Calculated properties

crystal	symmetry	case	functional	remark	result	observed
C	Fd-3m	Hg on C's site, in its lowest form at each charge	DD-r2SCAN	-	lowest diagonal component of the elastic dipole tensor in its principal axes, for charge state -1 and a Fermi level at the valence band edge (positive if it swells the crystal) 41.2 eV; intermediate principal value of the force dipole tensor (elastic dipole, positive for dilation of the crystal) in the -1 charge state, E_F at the valence band top 55.6 eV; P_max(q = -1, E_F = E_VBM), largest eigenvalue of the elastic dipole tensor (positive = expansion) 55.6 eV	-
4H-silicon carbide	P63mc	B_Si-V_Si complex, hh configuration (hexagonal Si site + hexagonal Si site), total magnetic moment 3 μB for q = -2 and 2 μB for q = -3, metastable configuration for q = -3	HSE06	the spin is unsure; the pair isn't bound at some charges; such energies were too low in their lab check	vertical emission energy for radiative electron capture at charge state -2 0.07 eV; optical ionization energy (vertical) for electron detrapping from charge -3 0.76 eV; E_em for hole capture at q = -3 (vertical, if radiative) 2.38 eV; Franck-Condon photoionization energy for hole release from charge -2 3.07 eV	-
H2 on O-precovered Ru(0001) (11.8 O/nm²)	-	slab area 1.02 × 10⁻¹⁴ cm² per cell	optB88-vdW//rev-vdW-DF2	the same calculation in rev-vdW-DF2 missed its lab check on clean surfaces; a stray imaginary mode, so a lower structure may lie near; it may split as it lands; it binds differently on the clean surface	shift in adsorption energy vs. the clean surface (positive if weaker) 0.35 eV	-
Te segregated to a substitutional site at the Σ5 (210)[001] STGB in fcc Cu	-	boundary decorated with one Te atom per 0.14 nm², elongated along its normal at 0 K with the cross-section held fixed, bicrystal cell of 30 sites, smallest width 3.6 Å, interboundary distance 12 Å	PBEsol	not checked against measurements	ideal tensile strength change Δσ_max/σ_max(clean GB) -43.8 %	-
the reaction CH3* → CH2* + H* on Si-terminated tetragonal MoSi2(112)	-	-	r2SCAN+rVV10//rev-vdW-DF2	not checked against measurements	reaction energy with each species adsorbed separately 0.42 eV	-
substitutional N at the Se site in a freestanding 2H-WSe2 monolayer under a tensile biaxial strain of 4%	-	-	HSE06	such sites, shapes and spins missed their lab check	N_↑ − N_↓ (q = -1) 0.0 μB; d_min(N–W) in charge state -1 2.02 angstrom; Bader charge on N (q = -1) -1.34 e	-
amorphous multicomponent oxide with In, Ga and Zn cations in a mole ratio of 1:3:6	-	10 O atoms (those within 4 Å of the defect) at an O vacancy (charge 0; the missing O was bonded to 1 Ga and 2 Zn; nearest metals Ga at 1.5 Å, Zn at 1.6 Å, Zn at 2.6 Å, Ga at 2.9 Å and Zn at 3.7 Å)	r2SCAN	not checked against measurements; a learned potential made the glass; includes a lasting rearrangement of the glass	average initial-state O 1s BE shift vs. the same atoms in the defect-free cell -0.16 eV	-
wurtzite AlN with Gd on 16.7% of the cation sites	-	(0001) film at +3% biaxial strain, one quasi-random Al40Gd8N48 cell	r2SCAN	not checked against measurements	lattice constant a 3.329 angstrom; unit-cell parameter c 4.997 angstrom	-
gas-phase dissociation ZnH(vinyl) → Zn(vinyl) + H	-	-	B2GP-PLYP-D3(BJ)//ωB97X-D3(BJ)	not checked against measurements	energy required to break the bond at T = 0 K 3.32 eV	-
HfZrO4	Pc	Ta migration by the interstitial mechanism, an ordered alloy, path: the lowest for long-range travel along one line, charge +2	r2SCAN	a rival form or path lies close; the supercell may bias an open shell's anisotropy; it may have changed its form; not checked against measurements	E_m at +2% biaxial (001) in-plane strain 2.389 eV	-
cyclo[C(CHCH)CHCHCHCH]* → cyclo[C(CHC)CHCHCHCH]* + H* on Co(0001)	-	-	harmonic transition-state theory on rev-vdW-DF2	this method missed its lab check on barriers	base-10 logarithm of the forward reaction rate constant in s⁻¹ at 200 °C 9.2; base-10 logarithm of the forward reaction rate constant in s⁻¹ at 300 °C 9.9; base-10 logarithm of the forward reaction rate constant in s⁻¹ at 400 °C 10.4; log₁₀(k_−1/s⁻¹), reverse step, per site with θ = 1 for each reacting adsorbate, T = 300 °C 8.8	-
reaction 2 TiAl(s) + H2(g) → TiAl2(s) + TiH2(s)	-	-	r2SCAN+rVV10//rev-vdW-DF2	not checked against measurements	reaction energy without zero-point or thermal corrections -1.34 eV; thermodynamic driving force as ΔG of reaction at 200 °C, each gas at 1 bar -0.57 eV; thermodynamic driving force as ΔG of reaction at 300 °C, each gas at 1 bar -0.42 eV; thermodynamic driving force as ΔG of reaction at 400 °C, each gas at 1 bar -0.27 eV	-
amorphous In-Zn mixed oxide with a molar In-to-Zn ratio of 2:1	-	In atom (bonded to 6 O at 2.07 to 2.27 Å), quenched structure 2, no defects	r2SCAN	such values missed their lab check, which had only other elements; a learned potential made the glass	¹¹⁵In quadrupolar coupling constant C_Q -171 MHz; EFG tensor asymmetry 0.72	-
hafnon (hafnium orthosilicate)	-	N_O-V_O complex, charge 0, spin 1/2, about Cs symmetry, nucleus: Si with 4 O at 1.63 to 1.65 Å, 5.5 Å from the atom with the most spin	PBEsol on HSE06 geometries	this charge is never the stable one; the isotropic part lacks core polarization	isotropic HFCC of ²⁹Si -14.5 MHz; anisotropic HF interaction constant b for ²⁹Si (defined by A∥ = a + 2b) -0.49 MHz	-
reaction CpH* → (Cp)* + H* on Si-terminated PtSi(011) (axes b < a < c)	-	-	rev-vdW-DF2	not checked against measurements	reaction energy with each species adsorbed separately 0.33 eV	-
amorphous multicomponent oxide with In, Ga and Zn cations in a mole ratio of 3:2:1	-	O atom (bonded to 3 In and 1 Ga; 3.32 Å from the defect) at an O vacancy (charge 0; the missing O was bonded to 2 In and 1 Ga; nearest metals In at 1.8 Å, In at 2.3 Å, Ga at 2.6 Å, Ga at 3.0 Å and Ga at 3.3 Å)	r2SCAN	such values missed their lab check; a learned potential made the glass; it may ionize in a larger cell	¹⁷O quadrupole coupling constant (C_Q) -3.41 MHz; EFG tensor asymmetry 0.35	-
gaseous borazine⁺	-	doublet, cation of: borazine	ωB97X-D3(BJ)	-	least positive BH fragment charge (Hirshfeld) 0.28 e; Hirshfeld charge of the most positive BH group 0.29 e; least positive NH fragment charge (Hirshfeld) -0.04 e; Hirshfeld charge of the most positive NH group 0.22 e; lowest BH group spin population (Hirshfeld) 0.02; highest Hirshfeld spin density on any one BH group 0.05	-
Ta2Be	I4/mcm	-	r2SCAN	-	a 6.013 angstrom; c-axis length 4.892 angstrom	a = 5.99, c = 4.85 Å (CuAl2 type)
hydroxylated (-111) face of monoclinic-phase HfO2 bearing 2.3 terminal and 2.3 bridging OH groups per square nanometer	-	surface O atom (bonded to H and Hf, and to Al of the adsorbate; 0.1 Å above the adsorbate-free surface's top heavy atom) beside the adsorbed product of the step O-H* + AlEt3 → O-AlEt2* + C2H6, areal coverage of 0.76 per square nanometer	HSE06 ΔSCF on r2SCAN+rVV10 geometries	its lab check passed, but had no case like this; the product may have lower forms	E_B(O 1s) (adsorbate-free surface E_vac = 0, calibrated to one experimental line) 537.07 eV; XPS chemical shift of O 1s from the substrate component 1.87 eV	-
zinc-blende GaAs	F-43m	P on Ga's site, charge +1, spin 1/2, about C3v symmetry, nucleus: P with 4 As at 2.42 to 2.46 Å, part of the defect, 2.46 Å from the atom with the most spin	PBEsol on HSE06 geometries	-	atomic spin population (Voronoi partitioning) 0.110 electrons	-
amorphous multicomponent oxide with In, Ga and Zn cations in a mole ratio of 4:1:1	-	O atom (of a hydroxyl; neighbours Zn at 1.99 Å (which has 5 O), Ga at 2.07 Å (5 O), In at 2.24 Å (6 O); H at 1.025 Å; 1.03 Å from the defect) at interstitial H (charge +1; as a hydroxyl; nearest metals Zn at 2.3 Å, In at 2.6 Å, Ga at 2.7 Å, In at 2.7 Å and In at 2.9 Å)	HSE06 on r2SCAN geometries	such values missed their lab check; a learned potential made the glass; includes a lasting rearrangement of the glass	¹⁷O quadrupole coupling constant (C_Q) -2.89 MHz; EFG tensor asymmetry 0.73	-
a-Al2O3 with an OH site density of 7.2 sites/nm²	-	reaction [CHO2]* + Mo(CO)6 → [CHO2]Mo(CO)5* + CO at a full inhibitor layer of HCOOH (bound by HCOOH + OH* → CHO2* + H2O; 4.5 per nm²), less one molecule per cell,, 1.11 nm² supercell, gas pressure 10 Pa	transition-state theory on optB88-vdW//r2SCAN+rVV10	not checked against measurements; an unconfirmed saddle; one patch of a glass that a learned potential made; the slab has a lower form; with estimated vibrations	Arrhenius activation energy at 250 °C, relative to the adsorbed state 1.33 eV; log10[k(250 °C)/s⁻¹] for the adsorbed precursor state reacting -0.5; log10(k_−1/s⁻¹) for the reverse step at 250 °C 7.7; log10 of the reaction probability per surface collision at 250 °C -10.2	-
Sc/W co-doped tetragonal Hf0.5Zr0.5O2 (P42/nmc) with 6.25% Sc and 3.12% W on the cation sites	-	zero pressure, one Zr15Hf14Sc2WO64 SQS	r2SCAN+rVV10	not checked against measurements	B_VRH 192 GPa; G_H 60 GPa	-
low-density a-InGaZnO4 model with ρ = 5.24 g·cm⁻³	-	O atom (bonded to 1 In and 2 Ga; 3.50 Å from the defect) at interstitial H (charge -1; as H on metal; nearest metals Ga at 1.6 Å, Ga at 2.5 Å, In at 2.7 Å, Ga at 3.2 Å and Ga at 3.8 Å)	HSE06 on r2SCAN geometries	such values missed their lab check; a learned potential made the glass; usually not the lowest form at this charge	¹⁷O quadrupole coupling constant (C_Q) 5.35 MHz	-